Q: What does r2SCAN50 give for GaAlB2N4 (R3m) (+2% biaxial strain in the (0001) plane, other dimensions held)?
A: The calculated direct band gap is 8.023 eV.

Q: What does HISS give for Be$_2$N$_3$P (Cmc2$_1$) (P = 5 GPa)?
A: The calculated direct band gap is 7.214 eV.